DFT results

CoIr5 in Amm2, parallel spin alignment by AM05 -> volume per atom 13.4 Å³/atom
Al5Pt2Ti in P2/m by DFT-LDA -> volume per atom 14.7 Å³/atom
HfNi6Zn in P-6m2 by DFT (r2SCAN) -> volume per atom 11.9 Å³/atom
CdPb4S5 in R-3m by DFT (r2SCAN) -> volume per atom 25.3 Å³/atom
F4Gd3S2 in I4/mmm by DFT (PBEsol) -> volume per atom 16.1 Å³/atom
Fe7Pd in Pmmm by MACE-MPA-0 (machine-learned potential) -> volume per atom 12.4 Å³/atom
aluminum diboride (AlB2) in P6/mmm, ε_[1-100] = -1%, uniaxial by DFT-LDA -> volume per atom 8.2 Å³/atom
Fe2NiZnP in P4/mmm by DFT (PBEsol) (remark: not the ground state) -> volume per atom 13.8 Å³/atom
C2H6Cl5SeTa in Cmc2_1 by HSE06+D3 -> volume per atom 18.1 Å³/atom
O6TeW in P6/mmm, +1.2% biaxial strain parallel to (11-20) by DFT (PBEsol) -> volume per atom 15.1 Å³/atom
FeOSe in P2_1/c, under 20 GPa pressure by PET-OMat-S (machine-learned potential) -> volume per atom 13.2 Å³/atom
Mg6Mo in Fm-3m by DFT (r2SCAN) -> volume per atom 21.9 Å³/atom
CMgTi2 in R-3m by DFT (r2SCAN) -> volume per atom 15.4 Å³/atom
AlCu3Y2 in R-3m by DFT (PBEsol) -> volume per atom 17.1 Å³/atom
MnFe2PtNi2 in P4mm by DFT (PBEsol) (remark: doubtful) -> volume per atom 11.9 Å³/atom
scandium dioxide (ScO2) in C2/m, +1.2% biaxial strain parallel to (001) by hybrid DFT (HSE06) -> volume per atom 10.6 Å³/atom